Simulation summary

When Cd2YAsO6 in R3 is calculated with GW (G0W0@HSE06), the computed energy band gap is 4.12 eV.
When GaAl3In2As4P2 in Cm (at 3 GPa) is calculated with hybrid DFT (HSE06), the computed energy band gap is 1.51 eV.